At the r²SCAN level, NiZn8Ga2 in C2/m shows a shortest Ni–Zn distance of 2.40 Å, a NN Zn–Zn separation of 2.44 Å and a shortest Zn–Ga distance of 2.60 Å.
At the HSE level, trigonal F6MoNaPb in P-31c shows a largest sphere-integrated Mo moment magnitude of 1.76 μ_B.